Computed values

crystal	space group	method	remark	result
Ag2Te2Se	R-3m	r2SCAN+rVV10	with most of the surface rearranged	elongation of the equilibrium shape 1.2; flatness of the equilibrium shape 1.02; share of the equilibrium shape on its main form of face 26 %; mean surface energy of the equilibrium shape 0.41 J/m²; formation energy of a 5 nm particle 0.080 eV per atom; sphericity of the equilibrium shape 0.93
rhombohedral InSc₁₅Fe₇SrS₃₂	R3m, #160	r2SCAN meta-GGA	-	formation energy -1.7 eV per atom